Simulation summary

revM06 gives InGa2BN4 [R3m] a calculated band gap of 3.99 eV.

As measured, unstrained SnS2 (CdI2 type, P-3m1) has a band gap of 2.22 eV (single crystal, 300 K, indirect, allowed transitions, optical absorption). B1WC gives SnS2 [R-3m] (+2.4% uniaxial strain along [1-100]) a calculated band gap of 2.05 eV.

hybrid DFT (HSE06) predicts that SnPtZr6 [No. 200] has a calculated band gap of 0.00 eV.

PBEsol+DMFT predicts that Co5Y2P2 [No. 123] (-1.5% (001) biaxial strain) has a calculated band gap of 0.00 eV.

DFT (PBEsol) predicts that Mo2TiGe2 [No. 127] has a calculated band gap of 0.00 eV.

DFT (r2SCAN) predicts that Ti4Pb3SrO12 [No. 38] has a calculated band gap of 2.18 eV.

vdW-DF-cx gives NaCl3 [No. 166] (uniaxially strained by +0.5% along [1-100]) a calculated band gap of 1.92 eV.

r2SCAN0 predicts that GeSb4S7 [No. 164] (+1.5% (0001) biaxial strain) has a calculated band gap of 1.49 eV.

optB88-vdW predicts that Al2Pd [No. 225] (-1% (110) biaxial strain) has a calculated band gap of 0.00 eV.

DFT (PBEsol) predicts that LaPdAuSn2 [P4/nmm] (+1.5% uniaxial strain along [110]) has a calculated band gap of 0.00 eV.

v2-sregTM predicts that Co7W [No. 225] has a calculated band gap of 0.00 eV.

TASK predicts that Ba3Bi2As4 [C2/c] (on the lattice of Ba3Bi2P4) has a calculated band gap of 0.00 eV.

hybrid DFT (HSE06) predicts that PbGe5Se8 [No. 12] has a calculated band gap of 0.00 eV.

DFT (PBEsol) gives AlCdCuS3 [No. 8] a calculated band gap of 0.73 eV.

hybrid DFT (HSE06) gives HgCuAgGeTe4 [No. 82] (+1.6% [110] uniaxial strain, lateral dimensions fixed) a calculated band gap of 0.16 eV.

WC gives AlIn3Sb4 [No. 38] a calculated band gap of 0.00 eV.